* reaction Mo((CH3)3CN)2(N(CH3)2)2* → Mo((CH3)3CN)(N(CH3)2)2* + (CH3)3CN* on Si-terminated tetragonal MoSi2(112) precovered with 3.6 I per nm², slab cell with a surface area of 1.65 nm²: rev-vdW-DF2 (remark: the surface itself rearranges) Mo-N bond length in the transition state (breaking bond) 3.06 Å, imaginary frequency of the transition state (magnitude, rigid slab) 178 cm-1, net QTAIM charge on the adsorbate in the transition state -1.02 e, ZPE(TS) − ZPE(reactant state) -0.07 eV
* Mo(NH)I* → MoI* + NH* on the Mo/N-terminated β-Mo₂N(001) surface: rev-vdW-DF2 (remark: a lower path, on which other bonds change too, may exist) Mo-N bond length in the transition state (breaking bond) 2.61 Å, imaginary frequency of the transition state (magnitude, rigid slab) 95 cm-1, net QTAIM charge on the adsorbate in the transition state -0.83 e, ZPE(TS) − ZPE(reactant state) -0.01 eV